Crystal & Symmetry & Case & Method & Result \\
\hline
full-Heusler GaNi$_2$Nb & - & - & r2SCAN meta-GGA & DOS within ~0.2 eV of E$_F$ 0.568 states/eV per atom; average v$_F$ 3.500 10⁵ m/s \\
Rh$_6$Sm$_2$BC & Fm$\bar{3}$m & - & HSE06 hybrid DFT & DOS within ~0.2 eV of E$_F$ 1.348 states/eV per atom; spin polarisation near the Fermi level 94.06 %; largest local magnetic moment (spin contribution) 5.256 Bohr magnetons \\
Zn3Al2 & I4/mmm & - & r²SCAN-L & DOS within ~0.2 eV of E$_F$ 0.275 states/eV per atom \\
Sc$_2$GeTe$_4$ & R$\bar{3}$m & - & optB86b-vdW & DOS within ~0.2 eV of E$_F$ 0.927 states/eV per atom \\
ordered Zr$_{0.5}$Ti$_{0.5}$NbN$_2$ & Pmmm & at the lattice parameters of ZrTiV$_2$N$_4$ & optB88-vdW & DOS within ~0.2 eV of E$_F$ 0.427 states/eV per atom \\
Al$_3$Ga$_2$IrSc$_3$ & P$\bar{6}$2m & - & SCAN & DOS within ~0.2 eV of E$_F$ 0.347 states/eV per atom \\
Ga$_2$In$_2$N$_3$As & Pmm2 & - & HSE06 hybrid DFT & DOS within ~0.2 eV of E$_F$ 0.083 states/eV per atom \\
Al$_2$PtIr & Cmme & - & HSE12+SOC & DOS within ~0.2 eV of E$_F$ 0.320 states/eV per atom \\
Ir$_2$FeMo & I$\bar{4}$m2 & - & WC & DOS within ~0.2 eV of E$_F$ 0.944 states/eV per atom; average v$_F$ 3.822 10⁵ m/s \\
ordered Sn$_{1.5}$Si$_{0.5}$Pb$_3$ & R3m & - & rev-vdW-DF2 & DOS within ~0.2 eV of E$_F$ 0.238 states/eV per atom \\
Pb7Si & R3m & - & DFT (PBEsol) & DOS within ~0.2 eV of E$_F$ 0.272 states/eV per atom; G$_{Hill}$ 10.25 GPa; Young's modulus (Voigt–Reuss–Hill average) 27.84 GPa; c$_{11}$ 47.35 GPa; c$_{12}$ 26.50 GPa; c$_{13}$ 23.34 GPa \\
B2 nickel monoaluminide & Pm$\bar{3}$m & -1% uniaxial strain parallel to [110] & HSE06 hybrid DFT & DOS within ~0.2 eV of E$_F$ 0.300 states/eV per atom; average v$_F$ 9.619 10⁵ m/s; strain energy per atom 0.785 meV/atom; σ (uniaxial, tension positive) -2.095 GPa \\